Within PET-OMat-S (machine-learned potential), CaAl₂TiO₆ (space group #148) is found to have a cell volume per atom of 12.1 A^3/atom.